{"compound": "Bi3InSb2Te9", "system": "neutral V_Te (site 2 of 9) in a sheet, 30-atom cell, chemical potentials of the pure elements", "method": "SevenNet-l3i5 (machine-learned potential)", "defect formation energy [eV]": 0.6}